Simulation summary

1. intermetallic HgTaNi2 (P4/mmm): PBEsol (remark: without LO-TO splitting) top optical phonon 223 cm⁻¹
2. intermetallic Sc2TaMn (Imm2): PBEsol (remark: without LO-TO splitting) top optical phonon 273 cm⁻¹
3. CuAu-ordered Ga2PAs, biaxially strained by -2% in the (001) plane: PBEsol (remark: without LO-TO splitting) top optical phonon 354 cm⁻¹
4. Pb4HgSe5 (lead mercury selenide) (R-3m): PET-MAD-S 1.6 (machine-learned potential) (remark: without LO-TO splitting) top optical phonon 154 cm⁻¹